Calculated properties

Ba2HgSbBi in Cmc21, (100) surface, 9.8 Å film by HISS => ionization energy 4.03 eV
Ag$_2$CaBa$_2$S$_4$(010) in C2/m, monoclinic, thickness t = 6.1 Å by HSE12 => ionization energy 3.66 eV
PdNiTe in Pnma, (010) surface, 3.7 Å film by PBEsol => ionization energy 4.52 eV
BaAsF(001) in Cmcm, orthorhombic, thickness t = 6.5 Å by HSE06 (remark: doubtful: this k-mesh is coarse for a metal) => ionization energy 3.36 eV